Calculated properties

Task: estimate the DFT-r2SCAN result for the (110) surface of Ti3Nb2Ru5 [P4/mmm] (6.5 Å film).
Answer: mean distance to the closest neighbouring atom 2.623 Å, slab thickness d between the centres of the outermost atoms 4.591 Å and shortest interatomic distance 2.542 Å

Task: estimate the DFT-r2SCAN result for a Bi-for-In substitution (Bi<sub>In</sub>) (4-fold site) in intermetallic Pt<sub>3</sub>In<sub>7</sub> [Im-3m, cubic] (1 out of 28).
Answer: unit-cell parameter a 9.525 Å, mean distance between the dopant and its 4 nearest neighbours 2.859 Å and change in cell volume per atom 0.685 %